Calculated properties

Task: estimate the PBE0-D3(BJ) result for the gas-phase reaction PtI2 → PtI + I (remark: spin-orbit coupling is treated only roughly).
Answer: Pt-I distance to the leaving ligand in the reactant 2.443 Å, total Wiberg-Mayer bond order to the leaving ligand 1.00, relaxed force constant of the bond that breaks 231 N/m, Bader charge on the leaving ligand in the reactant -0.05 e and electronic dissociation energy to unrelaxed fragments 283 kJ/mol